First-principles data

compound	space group	case	functional	result
CoPt8	I4/mmm	+1.5% biaxial strain in the (001) plane	MEAM (force field)	wavenumber of the lowest-lying optical phonon at the Brillouin zone centre (negative if imaginary) 90.99 cm-1
LuInSe2	R3m	+0.5% biaxial strain in the (0001) plane	HISS	cell volume per atom 28.0 Å³ per atom
SnHf2SiO8	Cmmm	-	r2SCAN	electron band mass 0.42 m_e
CsCl-type PdAl	-	-	PBEsol	C44 89.87 GPa; νH 0.354; speed of sound (longitudinal, polycrystalline) 5.590 km/s; transverse sound velocity vt of the polycrystalline aggregate 2.658 km/s; θD^el 368.5 K